Relaxed structures from a DFT study of these cases:
- an O vacancy with added 2 H near the interface of Al2O3 on GaN(0001)
- an O vacancy near the interface of Al2O3 on GaN(0001)

They can include metastable forms and reference structures, such as a clean host or a free molecule. Learned potentials proposed many of the starting structures, and made any amorphous part.

A periodic cell (Al52Ga75H6N75O78, charge +4), relaxed in r2SCAN:
286
Lattice="11.4785 0 0 -0.4415 11.47 0 -0.3313 -0.3754 23.6772" pbc="T T T"
N 3.389 0.878 0.026
N 5.557 3.236 0.012
N 10.912 4.796 0.126
N 7.807 5.489 0.077
N 0.769 10.105 0.124
N 6.505 0.164 0.248
N 0.306 1.692 0.226
N 8.706 2.445 0.151
N 2.502 4.011 0.155
N 4.699 6.264 0.194
N 6.917 8.537 0.153
N 3.847 9.344 0.181
N 1.635 7.065 0.28
N 10.004 7.832 0.32
N 9.121 10.875 0.338
Ga 5.132 1.476 0.717
Ga 7.324 3.723 0.725
Ga 2.125 2.195 0.755
Ga 10.446 3.019 0.789
Ga 4.285 4.468 0.807
Ga 1.176 5.248 0.835
Ga 9.544 6 0.828
Ga 6.504 6.748 0.807
Ga 5.621 9.819 0.823
Ga 2.527 10.625 0.806
Ga 8.263 0.722 0.888
Ga 3.429 7.566 0.855
Ga 0.301 8.356 0.879
Ga 8.639 9.07 0.921
Ga 10.927 11.355 0.857
N 5.167 1.452 2.696
N 2.094 2.213 2.716
N 10.483 2.987 2.743
N 7.375 3.739 2.708
N 8.265 0.699 2.808
N 4.29 4.501 2.757
N 1.203 5.277 2.776
N 9.588 6.024 2.776
N 6.503 6.796 2.757
N 3.412 7.571 2.786
N 0.329 8.341 2.807
N 8.695 9.095 2.836
N 5.622 9.86 2.763
N 2.528 10.631 2.753
N 10.932 11.39 2.785
Ga 6.486 0.187 3.381
Ga 3.416 0.949 3.37
Ga 0.332 1.716 3.383
Ga 8.711 2.493 3.384
Ga 5.623 3.225 3.362
Ga 2.527 3.993 3.386
Ga 10.919 4.762 3.408
Ga 7.819 5.512 3.38
Ga 4.74 6.285 3.386
Ga 1.65 7.055 3.421
Ga 10.032 7.811 3.413
Ga 6.928 8.579 3.421
Ga 3.855 9.364 3.396
Ga 0.777 10.125 3.426
Ga 9.155 10.89 3.417
N 6.51 0.195 5.335
N 3.42 0.959 5.331
N 0.343 1.718 5.344
N 8.737 2.489 5.342
N 5.637 3.245 5.325
N 7.84 5.54 5.336
N 4.751 6.311 5.343
N 2.535 4.009 5.357
N 10.938 4.772 5.371
N 1.659 7.063 5.378
N 10.052 7.827 5.368
N 6.955 8.606 5.367
N 3.865 9.374 5.35
N 0.78 10.129 5.372
N 9.176 10.897 5.365
Ga 5.186 1.465 5.949
Ga 7.407 3.757 5.949
Ga 4.314 4.523 5.94
Ga 11.381 -0.06 5.985
Ga 8.283 0.701 5.955
Ga 2.101 2.224 5.975
Ga 10.501 2.984 5.979
Ga 1.218 5.284 5.996
Ga 9.603 6.044 5.972
Ga 6.523 6.818 5.959
Ga 3.43 7.59 5.963
Ga 0.336 8.346 5.986
Ga 8.732 9.113 5.978
Ga 5.633 9.887 5.97
Ga 2.546 10.65 5.973
N 8.302 0.699 7.915
N 5.191 1.478 7.908
N 7.432 3.767 7.906
N 4.33 4.547 7.909
N 9.616 6.049 7.939
N 6.541 6.844 7.915
N 3.439 7.611 7.932
N 8.759 9.122 7.942
N 5.647 9.906 7.932
N 2.553 10.664 7.934
N -0.073 -0.056 7.952
N 2.11 2.236 7.96
N 10.527 2.984 7.956
N 1.228 5.298 8.012
N 0.353 8.353 7.955
Ga 6.533 0.23 8.535
Ga 8.745 2.474 8.526
Ga 5.664 3.259 8.477
Ga 2.591 4.011 8.521
Ga 7.842 5.556 8.535
Ga 4.779 6.342 8.501
Ga 1.69 7.112 8.548
Ga 6.982 8.636 8.526
Ga 3.882 9.403 8.535
Ga 3.444 0.964 8.554
Ga 0.356 1.705 8.596
Ga 10.907 4.771 8.559
Ga 10.066 7.828 8.557
Ga 0.802 10.137 8.568
Ga 9.195 10.914 8.559
N 5.684 3.277 10.421
N 6.523 0.285 10.501
N 3.437 0.987 10.547
N 8.767 2.478 10.474
N 7.825 5.569 10.502
N 4.792 6.371 10.459
N 10.085 7.81 10.523
N 6.994 8.682 10.491
N 3.888 9.431 10.502
N 0.838 10.109 10.539
N 9.231 10.931 10.521
N 0.379 1.69 10.631
N 2.625 4.037 10.558
N 10.919 4.772 10.601
N 1.72 7.103 10.604
Ga 1.244 5.295 10.868
Ga 7.448 3.756 11.023
Ga 4.449 4.58 11.016
Ga 5.666 9.976 11.047
Ga 5.199 1.551 11.088
Ga 2.137 2.263 11.112
Ga 10.486 2.95 11.129
Ga 6.541 6.891 11.097
Ga 3.525 7.661 11.097
Ga 0.344 8.354 11.149
Ga 8.78 9.156 11.062
Ga -0.054 -0.14 11.227
Ga 8.309 0.708 11.194
Ga 9.558 6.071 11.198
Ga 2.571 10.668 11.164
H 8.279 0.609 12.73
O 5.087 4.805 12.847
O 4.872 2.061 12.93
O 7.451 3.403 12.874
O 6.535 7.376 12.942
O 9.021 9.028 12.913
O 5.438 10.107 12.91
O 8.915 6.167 12.998
O 3.963 7.662 12.965
O 2.01 2.539 13.112
O 10.395 2.719 13.058
O 2.474 5.598 13.134
O 0.333 8.159 13.076
O -0.207 10.828 13.056
O 2.658 10.917 13.073
H 2.208 4.686 13.339
O -0.054 5.413 13.535
Al 4.171 6.047 13.641
Al 5.835 3.425 13.749
Al 1.079 6.683 13.676
Al 8.157 7.675 13.675
Al 5.396 8.545 13.776
Al 10.568 9.335 13.919
Al 0.441 2.624 13.954
Al 8.783 2.979 13.964
Al 4.232 10.882 13.991
Al 3.495 2.156 14.07
Al 1.223 11.204 14.238
Al 9.964 5.849 14.391
O 8.703 1.411 14.825
O 0.416 1.039 14.9
O 9.579 7.613 14.944
O 5.535 0.605 14.993
O 4.286 3.481 14.973
O 6.935 8.539 15
O 4.359 9.42 15.041
O 9.481 4.2 15.075
O 3.073 0.789 15.154
O 6.946 3.146 15.247
O 9.512 10.295 15.165
Al 10.175 0.54 15.314
O 4.373 6.371 15.322
O 0.801 9.849 15.28
O 1.473 6.667 15.393
O 0.702 3.389 15.515
Al 7.072 1.219 15.626
H 0.6 6.388 15.877
Al 8.045 9.702 15.917
Al 10.832 4.267 16.29
O 7.597 5.991 16.266
O 10.778 5.985 16.274
Al 2.968 6.577 16.346
Al 4.502 0.909 16.549
Al 6.795 7.488 16.537
O 7.238 11.106 16.524
Al 7.319 4.297 16.585
Al 4.253 3.969 16.712
Al 0.641 1.989 16.783
Al 4.125 9.216 16.755
O 10.418 1.325 16.854
Al 9.721 7.384 16.858
O 2.648 8.234 16.927
Al 1.072 9.191 16.864
O 8.213 8.427 17.127
O 6.184 1.494 17.202
O 3.768 2.375 17.31
O 10.883 8.7 17.31
O 3.072 5.165 17.393
O 5.346 8.041 17.42
O 5.803 4.39 17.516
O 3.986 10.815 17.485
O 8.729 3.855 17.683
O -0.187 3.412 17.751
Al 7.126 0.357 18.09
O 1.551 1.33 18.11
Al 9.68 2.355 18.117
O 1.502 9.856 18.497
O 9.678 6.697 18.588
O 8.512 1.15 18.737
Al 10.335 9.399 18.9
Al 3.282 2.303 19.026
Al 8.975 5.113 18.993
Al 4.98 7.653 19.192
O -0.637 11.05 19.215
Al 1.538 -0.026 19.269
O 1.524 6.58 19.322
O 8.706 10.056 19.327
O 5.907 10.758 19.256
O 2.058 3.618 19.364
Al 5.74 4.586 19.363
Al 2.795 5.282 19.364
O 4.519 5.977 19.397
O 3.659 8.809 19.433
Al 4.07 10.647 19.453
O 3.359 0.584 19.641
Al 0.271 3.365 19.598
Al 1.785 8.399 19.628
O 10.56 2.059 19.654
Al 9.817 0.41 19.758
O 4.727 3.19 19.755
O 10.591 4.764 19.756
O 7.424 5.041 19.778
Al -0.311 6.56 19.765
O 6.489 8.047 19.918
O -0.098 8.361 19.878
Al 7.129 9.639 19.876
O 1.51 -0.263 21.175
O 2.939 5.139 21.306
O 9.236 0.564 21.447
O 6.679 2.054 21.374
O 0.52 3.537 21.433
O 1.881 8.645 21.429
O 3.905 10.589 21.356
O 5.706 4.76 21.534
O 10.742 6.344 21.547
O 3.347 2.264 21.622
O 8.89 3.824 21.632
O 7.256 9.691 21.633
Al 5.183 2.885 21.652
O 8.003 6.879 21.712
O 4.755 7.619 21.682
Al 3.111 0.451 21.762
Al 7.526 5.083 21.777
O 10.059 9.273 21.795
Al 10.56 4.514 21.902
Al 6.597 8.028 21.913
Al 0.419 9.661 21.915
Al 8.29 2.097 21.955
Al 2.207 3.63 21.97
Al 4.378 5.879 22.023
Al 3.55 8.962 22.008
Al 9.608 7.528 22.18
Al 8.741 10.436 22.215
H 6.21 -0.219 22.904
H -0.034 1.302 22.882
H 1.287 6.713 22.936

A periodic cell (Al52Ga75H6N75O78, charge +4), relaxed in r2SCAN:
286
Lattice="11.4785 0 0 -0.4415 11.47 0 -0.3313 -0.3754 23.6772" pbc="T T T"
N 3.427 0.893 0.019
N 5.597 3.249 0.015
N 8.736 2.463 0.145
N 2.533 4.022 0.113
N 10.942 4.813 0.117
N 7.845 5.514 0.079
N 0.799 10.118 0.11
N 0.337 1.709 0.219
N 4.736 6.287 0.206
N 6.949 8.566 0.151
N 3.88 9.36 0.194
N 6.534 0.18 0.251
N 1.668 7.08 0.281
N 10.033 7.859 0.326
N 9.153 10.91 0.305
Ga 5.166 1.495 0.714
Ga 2.158 2.214 0.734
Ga 7.356 3.748 0.72
Ga 10.476 3.038 0.781
Ga 4.312 4.481 0.787
Ga 1.211 5.255 0.812
Ga 9.577 6.021 0.822
Ga 6.543 6.77 0.805
Ga 5.652 9.837 0.829
Ga 2.553 10.642 0.797
Ga 10.958 11.37 0.841
Ga 8.292 0.742 0.881
Ga 3.459 7.579 0.858
Ga 0.333 8.37 0.874
Ga 8.67 9.106 0.908
N 5.189 1.458 2.696
N 2.115 2.22 2.704
N 10.504 2.995 2.74
N 7.399 3.748 2.71
N 4.311 4.507 2.748
N 2.547 10.639 2.749
N 8.288 0.708 2.806
N 1.226 5.281 2.765
N 9.613 6.034 2.774
N 6.531 6.807 2.76
N 3.434 7.58 2.791
N 0.351 8.348 2.805
N 8.717 9.11 2.828
N 5.645 9.868 2.77
N 10.952 11.397 2.776
Ga 6.509 0.195 3.379
Ga 3.436 0.957 3.361
Ga 0.353 1.722 3.372
Ga 8.733 2.501 3.383
Ga 5.644 3.232 3.353
Ga 2.548 3.998 3.374
Ga 10.942 4.77 3.399
Ga 7.844 5.52 3.377
Ga 4.765 6.291 3.376
Ga 1.669 7.058 3.412
Ga 10.051 7.821 3.403
Ga 6.953 8.589 3.42
Ga 3.875 9.372 3.393
Ga 0.796 10.132 3.419
Ga 9.177 10.9 3.415
N 6.523 0.192 5.336
N 3.43 0.956 5.328
N 0.352 1.714 5.34
N 5.651 3.24 5.323
N 7.858 5.537 5.339
N 4.768 6.309 5.339
N 8.75 2.485 5.35
N 2.546 4.005 5.353
N 10.949 4.77 5.369
N 1.67 7.06 5.375
N 10.06 7.824 5.363
N 6.97 8.606 5.371
N 3.879 9.375 5.352
N 0.791 10.126 5.368
N 9.188 10.892 5.368
Ga 5.196 1.459 5.944
Ga 7.418 3.756 5.948
Ga 4.328 4.52 5.924
Ga 3.443 7.587 5.949
Ga 11.392 -0.066 5.986
Ga 8.293 0.694 5.956
Ga 2.109 2.217 5.967
Ga 10.516 2.983 5.977
Ga 1.228 5.28 5.986
Ga 9.618 6.043 5.975
Ga 6.54 6.815 5.953
Ga 0.341 8.343 5.975
Ga 8.746 9.106 5.983
Ga 5.646 9.885 5.971
Ga 2.554 10.646 5.969
N 8.299 0.679 7.922
N 5.189 1.459 7.909
N 7.432 3.759 7.914
N 4.336 4.537 7.895
N 6.554 6.832 7.916
N 3.445 7.601 7.924
N 0.344 8.339 7.942
N 5.652 9.896 7.942
N 2.55 10.648 7.936
N -0.073 -0.077 7.956
N 2.107 2.219 7.956
N 10.536 2.976 7.965
N 1.23 5.286 8.012
N 9.625 6.039 7.955
N 8.767 9.101 7.952
Ga 8.749 2.457 8.508
Ga 5.657 3.24 8.465
Ga 2.596 3.995 8.495
Ga 7.852 5.548 8.546
Ga 4.789 6.33 8.476
Ga 1.684 7.11 8.52
Ga 6.989 8.622 8.532
Ga 3.884 9.393 8.526
Ga 6.53 0.219 8.551
Ga 3.437 0.949 8.553
Ga 0.354 1.679 8.602
Ga 10.912 4.764 8.57
Ga 10.074 7.814 8.59
Ga 0.799 10.108 8.574
Ga 9.195 10.893 8.566
N 8.762 2.453 10.448
N 5.656 3.249 10.414
N 4.798 6.358 10.443
N 6.496 0.269 10.537
N 2.63 4.017 10.518
N 7.83 5.547 10.53
N 6.989 8.655 10.496
N 3.877 9.403 10.509
N 0.83 10.044 10.541
N 9.213 10.896 10.528
N 3.404 0.964 10.553
N 0.356 1.64 10.64
N 1.711 7.093 10.561
N 10.088 7.782 10.569
N 10.937 4.766 10.667
Ga 1.274 5.29 10.814
Ga 7.432 3.721 10.971
Ga 4.436 4.574 10.988
Ga 3.5 7.612 11.001
Ga 5.149 1.536 11.108
Ga 2.104 2.256 11.106
Ga 10.475 2.923 11.118
Ga 6.537 6.868 11.111
Ga 8.769 9.125 11.095
Ga 5.66 9.941 11.053
Ga 8.304 0.689 11.185
Ga 0.346 8.296 11.248
Ga 2.544 10.641 11.159
Ga -0.511 11.254 11.245
Ga 9.548 6.051 11.27
H 8.325 0.621 12.728
O 7.352 3.259 12.791
O 5.042 4.804 12.815
O 6.522 7.327 12.947
O 8.972 8.976 12.939
O 5.377 9.993 12.908
O 4.688 2.091 12.972
O 1.897 2.709 13.035
O 10.293 2.776 13.028
O 3.851 7.524 13.002
O -0.195 10.536 12.996
O 8.981 6.13 13.101
O 2.599 10.852 13.083
H 2.039 4.476 13.161
O 2.237 5.448 13.163
O 0.31 7.845 13.185
H 3.141 8.017 13.447
Al 5.785 3.369 13.631
Al 8.145 7.621 13.723
Al 5.42 8.448 13.828
Al 8.698 2.86 13.854
Al 3.936 5.561 13.92
Al 0.336 2.759 13.97
Al 0.833 6.364 13.972
Al 10.498 9.2 14.013
Al 4.172 10.796 13.963
Al 3.287 2.292 14.119
O -0.234 4.998 14.176
Al 1.105 11.2 14.195
O 0.242 1.04 14.526
Al 9.617 5.642 14.736
O 8.591 1.382 14.856
O 3.951 3.825 14.888
O 5.414 0.506 14.985
O 9.606 7.697 15.001
O 6.908 8.555 14.99
O 4.266 9.314 14.998
O 8.863 4.078 15.074
O 2.921 0.884 15.15
O 6.542 3.026 15.219
O 9.499 10.343 15.202
Al 10.16 0.609 15.285
O 4.263 6.464 15.345
O 0.774 9.87 15.306
O 1.058 3.272 15.512
Al 6.937 1.178 15.599
O 1.402 6.198 15.65
O 7.496 6.027 15.923
Al 8.043 9.69 15.925
Al 0.311 4.815 16.198
Al 7.44 4.28 16.307
O 10.35 5.827 16.421
Al 4.422 0.873 16.533
Al 2.908 6.549 16.458
Al 6.758 7.472 16.494
O 7.157 11.054 16.496
O 10.553 1.554 16.738
Al 4.315 4.011 16.705
Al 4.075 9.17 16.738
Al 0.749 2.224 16.94
Al 9.73 7.428 16.935
O 2.558 8.225 16.886
Al 1.042 9.249 16.9
O 8.162 8.385 17.132
O 6.104 1.424 17.199
O 3.78 2.416 17.251
O 5.901 4.461 17.404
O 5.317 8.018 17.4
O 10.875 8.75 17.366
O 3.932 10.774 17.449
O 3.142 5.152 17.496
O 0.188 3.77 17.693
O 8.639 3.899 17.702
Al 7.121 0.339 18.05
Al 9.603 2.452 17.957
O 1.61 1.421 18.212
O 1.528 9.895 18.517
O 8.548 1.152 18.587
O 9.668 6.83 18.71
Al 9.004 5.167 18.941
Al 3.344 2.332 19.018
Al 10.363 9.444 18.966
Al 5.828 4.602 19.241
Al 5.026 7.664 19.195
O 5.92 10.758 19.235
O -0.601 11.116 19.219
Al 1.584 0.012 19.301
O 1.559 6.599 19.334
O 8.731 10.113 19.303
O 10.572 2.194 19.432
Al 2.869 5.307 19.421
O 4.6 5.988 19.42
O 3.684 8.806 19.398
Al 4.095 10.643 19.436
Al 0.32 3.481 19.536
O 2.156 3.639 19.488
O 3.435 0.603 19.629
Al 1.832 8.418 19.638
Al 9.854 0.524 19.67
O 4.812 3.224 19.701
O 10.599 4.831 19.757
O 7.458 5.101 19.782
Al -0.295 6.612 19.803
O 6.527 8.083 19.913
O -0.031 8.422 19.929
Al 7.166 9.67 19.86
O 1.568 -0.247 21.176
O 2.982 5.192 21.334
O 3.948 10.587 21.346
O 9.303 0.641 21.381
O 6.715 2.048 21.364
O 0.525 3.553 21.402
O 1.94 8.655 21.439
O 3.421 2.284 21.605
Al 5.24 2.92 21.632
O 8.913 3.85 21.63
O 5.749 4.764 21.584
O 10.784 6.382 21.578
O 7.294 9.742 21.618
O 8.031 6.917 21.722
O 4.802 7.645 21.686
Al 3.177 0.469 21.755
Al 7.553 5.118 21.756
O 10.082 9.308 21.78
Al 8.32 2.134 21.949
Al 2.238 3.642 21.903
Al 10.581 4.54 21.886
Al 6.637 8.071 21.909
Al 0.46 9.662 21.893
Al 4.438 5.899 22.036
Al 3.595 8.975 22.027
Al 9.632 7.562 22.187
Al 8.785 10.502 22.171
H 6.241 -0.206 22.907
H -0.006 1.324 22.875
H 1.325 6.73 22.937

A periodic cell (Al52Ga75H6N75O78, charge +4), relaxed in r2SCAN:
286
Lattice="11.4785 0 0 -0.4415 11.47 0 -0.3313 -0.3754 23.6772" pbc="T T T"
N 3.427 0.882 0.007
N 5.589 3.245 0.009
N 8.73 2.461 0.146
N 2.527 4.016 0.106
N 10.936 4.805 0.12
N 7.841 5.512 0.075
N 0.788 10.125 0.146
N 0.33 1.705 0.22
N 4.727 6.284 0.206
N 6.938 8.56 0.156
N 3.875 9.357 0.221
N 6.529 0.176 0.252
N 1.66 7.077 0.285
N 10.028 7.856 0.323
N 9.143 10.906 0.314
Ga 5.162 1.493 0.717
Ga 2.153 2.208 0.733
Ga 7.351 3.746 0.724
Ga 10.469 3.033 0.79
Ga 4.306 4.476 0.79
Ga 1.205 5.25 0.817
Ga 9.572 6.016 0.827
Ga 6.537 6.762 0.813
Ga 5.652 9.836 0.846
Ga 2.55 10.645 0.821
Ga 8.286 0.743 0.89
Ga 3.452 7.569 0.874
Ga 0.324 8.365 0.889
Ga 8.665 9.1 0.916
Ga 10.941 11.377 0.866
N 5.186 1.461 2.694
N 2.112 2.22 2.698
N 10.502 2.996 2.741
N 7.398 3.749 2.709
N 4.309 4.507 2.744
N 8.285 0.711 2.81
N 1.224 5.28 2.762
N 9.611 6.034 2.773
N 6.528 6.804 2.762
N 3.431 7.578 2.798
N 0.347 8.348 2.812
N 8.716 9.109 2.832
N 5.644 9.87 2.778
N 2.545 10.642 2.76
N 10.946 11.402 2.79
Ga 6.507 0.2 3.385
Ga 3.433 0.963 3.37
Ga 0.351 1.728 3.387
Ga 8.734 2.505 3.393
Ga 5.643 3.235 3.358
Ga 2.546 3.997 3.378
Ga 10.94 4.771 3.406
Ga 7.846 5.52 3.387
Ga 4.762 6.288 3.387
Ga 1.666 7.056 3.421
Ga 10.048 7.818 3.417
Ga 6.952 8.587 3.427
Ga 3.873 9.371 3.403
Ga 0.79 10.133 3.428
Ga 9.171 10.901 3.427
N 6.528 0.202 5.335
N 3.429 0.966 5.327
N 0.352 1.725 5.349
N 5.654 3.248 5.321
N 2.547 4.009 5.344
N 7.866 5.541 5.344
N 4.768 6.31 5.344
N 8.757 2.495 5.354
N 10.951 4.775 5.365
N 1.67 7.063 5.372
N 10.061 7.823 5.371
N 6.973 8.607 5.371
N 3.878 9.378 5.354
N 0.787 10.13 5.37
N 9.187 10.898 5.373
Ga 5.197 1.468 5.943
Ga 4.322 4.519 5.935
Ga 11.392 -0.057 5.992
Ga 8.299 0.707 5.964
Ga 2.11 2.23 5.982
Ga 10.52 2.999 6.003
Ga 7.422 3.761 5.956
Ga 1.229 5.281 5.995
Ga 9.628 6.04 5.998
Ga 6.544 6.815 5.957
Ga 3.44 7.588 5.958
Ga 0.343 8.344 5.985
Ga 8.75 9.111 5.989
Ga 5.651 9.893 5.963
Ga 2.55 10.655 5.965
N 8.314 0.704 7.925
N 5.194 1.47 7.898
N 7.438 3.766 7.915
N 4.328 4.535 7.9
N 6.562 6.833 7.915
N 3.442 7.604 7.929
N 0.348 8.342 7.944
N 5.662 9.91 7.923
N 2.546 10.663 7.923
N -0.071 -0.065 7.956
N 2.109 2.236 7.961
N 10.546 3.005 7.99
N 1.236 5.291 7.983
N 9.645 6.034 7.977
N 8.771 9.112 7.953
Ga 6.541 0.237 8.533
Ga 3.442 0.964 8.543
Ga 8.762 2.482 8.535
Ga 5.664 3.249 8.467
Ga 2.577 4.018 8.538
Ga 4.793 6.326 8.464
Ga 1.672 7.089 8.542
Ga 6.989 8.63 8.515
Ga 3.888 9.411 8.49
Ga 0.356 1.693 8.612
Ga 10.963 4.786 8.646
Ga 7.867 5.549 8.555
Ga 10.077 7.819 8.592
Ga 0.798 10.114 8.568
Ga 9.2 10.907 8.566
N 5.676 3.254 10.41
N 4.799 6.354 10.432
N 6.52 0.29 10.505
N 3.424 0.968 10.527
N 8.78 2.49 10.48
N 2.627 4.019 10.537
N 7.842 5.557 10.534
N 1.707 7.099 10.544
N 6.981 8.667 10.476
N 3.891 9.433 10.462
N 0.824 10.057 10.535
N 9.215 10.911 10.53
N 0.357 1.65 10.636
N 10.081 7.793 10.568
N 11.006 4.797 10.743
Ga 3.495 7.643 10.892
Ga 7.43 3.739 11.017
Ga 4.432 4.553 10.973
Ga 5.665 9.973 11.01
Ga 5.171 1.54 11.097
Ga 2.119 2.247 11.103
Ga 6.539 6.877 11.077
Ga 8.76 9.135 11.065
Ga 2.548 10.653 11.117
Ga 8.313 0.714 11.181
Ga 10.503 2.953 11.152
Ga 1.374 5.314 11.155
Ga 0.348 8.3 11.225
Ga -0.506 11.274 11.241
Ga 9.568 6.051 11.28
H 8.301 0.657 12.723
O 7.317 3.332 12.842
O 4.917 4.789 12.817
O 6.506 7.345 12.92
O 3.891 7.647 12.909
O 8.914 8.99 12.921
O 5.394 10.081 12.868
O 4.759 2.004 12.956
O 1.925 2.46 13.02
O 2.109 5.674 13.023
O -0.215 10.567 13.021
O 2.592 10.808 13.032
O 10.335 2.747 13.074
O 8.953 6.127 13.103
O 0.213 7.903 13.185
H 3.162 8.147 13.316
Al 3.785 5.839 13.617
Al 5.708 3.391 13.718
Al 8.124 7.61 13.694
Al 5.458 8.535 13.746
Al 8.69 2.86 13.87
Al 10.439 9.182 13.931
Al 4.158 10.88 13.921
Al 0.415 2.664 13.954
Al 0.803 6.417 13.962
Al 3.338 2.21 14.071
Al 1.143 11.161 14.189
O -0.283 5.087 14.253
O 0.319 0.994 14.657
O 8.625 1.343 14.837
Al 9.565 5.665 14.762
O 4.114 3.574 14.923
O 4.255 9.322 14.907
O 5.495 0.448 15.01
O 9.561 7.698 15
O 6.897 8.571 14.977
O 3.046 0.773 15.103
O 8.899 4.062 15.102
O 6.634 2.978 15.232
O 4.155 6.416 15.202
O 9.538 10.314 15.202
Al 10.18 0.585 15.298
O 0.943 9.855 15.349
O 1.062 3.287 15.484
Al 6.987 1.166 15.606
O 1.33 6.294 15.694
O 7.48 5.997 15.878
Al 8.07 9.675 15.914
Al 0.241 4.821 16.134
Al 7.459 4.246 16.299
Al 2.907 6.435 16.381
Al 4.453 0.854 16.51
O 10.284 5.827 16.483
Al 6.785 7.452 16.451
O 7.201 11.033 16.528
Al 4.24 9.218 16.612
Al 4.336 3.912 16.682
O 10.52 1.53 16.758
Al 0.723 2.203 16.894
Al 9.723 7.435 16.943
Al 1.004 9.295 16.944
O 2.686 8.194 16.999
O 8.155 8.369 17.127
O 6.117 1.398 17.207
O 3.778 2.346 17.289
O 5.905 4.424 17.388
O 5.34 7.997 17.359
O 10.858 8.765 17.383
O 3.941 10.729 17.433
O 3.164 5.098 17.459
O 0.147 3.745 17.656
O 8.619 3.883 17.718
Al 9.609 2.454 17.971
H 2.983 8.31 17.984
Al 7.136 0.328 18.066
O 1.569 1.37 18.172
O 8.541 1.16 18.622
O 1.533 9.845 18.565
O 9.63 6.863 18.74
Al 8.987 5.175 18.917
Al 3.348 2.309 19.033
Al 10.306 9.407 19
Al 5.835 4.566 19.213
Al 5.046 7.612 19.174
O 5.887 10.737 19.227
O -0.62 11.069 19.241
Al 1.555 0.002 19.302
O 1.549 6.584 19.336
O 3.616 8.692 19.301
O 8.694 10.106 19.309
O 10.583 2.175 19.445
Al 2.869 5.276 19.402
O 4.601 5.952 19.385
Al 4.062 10.615 19.4
Al 0.311 3.476 19.504
O 2.146 3.617 19.453
O 3.408 0.573 19.62
Al 9.852 0.52 19.681
O 4.813 3.206 19.708
O 10.583 4.822 19.715
O 7.446 5.104 19.775
Al -0.333 6.576 19.799
Al 1.734 8.376 19.753
O 6.508 8.081 19.915
O -0.075 8.38 19.943
Al 7.135 9.672 19.877
O 1.551 -0.252 21.185
O 2.985 5.172 21.313
O 3.91 10.52 21.293
O 9.297 0.631 21.39
O 6.706 2.031 21.367
O 0.522 3.567 21.38
O 1.906 8.649 21.5
O 3.406 2.267 21.583
Al 5.237 2.914 21.636
O 8.904 3.843 21.624
O 5.744 4.758 21.588
O 10.76 6.355 21.574
O 7.275 9.737 21.629
Al 3.168 0.451 21.746
O 8.019 6.92 21.72
O 4.774 7.636 21.671
Al 7.547 5.115 21.753
O 10.075 9.311 21.787
Al 2.228 3.632 21.902
Al 10.571 4.522 21.898
Al 6.622 8.065 21.923
Al 8.312 2.127 21.951
Al 4.429 5.883 22.04
Al 0.435 9.697 21.956
Al 3.578 8.953 22.072
Al 9.625 7.553 22.187
Al 8.769 10.499 22.183
H 6.247 -0.21 22.908
H -0.021 1.314 22.876
H 1.316 6.729 22.942
